First-principles data

We ran HSE06 on r²SCAN geometries on an O atom (bonded to 2 Ga; 2.30 Å from the defect) at an O vacancy holding two H (charge +2; as one H on metal and a hydroxyl; the missing O was bonded to 2 In and 2 Zn; nearest metals In at 1.9 Å, In at 2.1 Å, Zn at 2.4 Å, Zn at 3.1 Å and Ga at 3.6 Å) in low-density amorphous InGaZnO4 (5.53 g/cm³) (remark: such values missed their lab check; a learned potential made the glass) and found that its ¹⁷O QCC (C_Q) is -6.22 MHz.

We ran HSE06-D3(BJ)//r²SCAN+rVV10 on the reaction O-AlMe2* + H2O + H2O → O-AlMe(OH)* + CH4 + H2O (co-reactant's ligand exchange; following O-H* + AlMe3 → O-AlMe2* + CH4; the grafted Al is bonded to one O and one OH of the surface) on OH-terminated α-cristobalite SiO2(101), 4.9 single SiOH/nm² (slab model with a 1.63 nm² lateral cell) (remark: not checked against measurements; other bonds change too) and found that its energy of co-adsorbing both molecules ahead of reaction (negative when bound) is -1.38 eV.

We ran LAK on r²SCAN+rVV10 geometries on Ta-substituted 2H-WS2 (P63/mmc, 3.12% of W replaced, N_Ta = 5.7×10²⁰ cm⁻³) (layered bulk, periodic dopants (q = 0), undoped r2SCAN+rVV10 cell, w/o SOC) (remark: the same calculation in HSE06 missed its lab check) and found that its calculated energy gap change due to doping, between the band edges of host character is -0.041 eV.

We ran RPBE on La3Al in Pm-3m (remark: the lattice has imaginary phonons at 295 K in one or more functionals) and found that its lattice constant a is 5.048 Å. As measured, La3Al (Pm-3m) has a = 5.093 Å (Cu3Au type).